First-principles data

PdGeS4 [P2/m]
functional: r2SCAN+D3(BJ)
volume: 19.0 Å³ per atom

tetragonal Y3PdAg2 [P4/mmm, #123]
functional: DFT-PBEsol
volume: 22.2 Å³ per atom